Simulation summary

We ran DFT (r2SCAN) on Hf$_{2}$CN (P$\bar{1}$) and found that its unit-cell edge length a is 3.244 Å, its cell length b is 5.612 Å and its c lattice constant is 5.616 Å.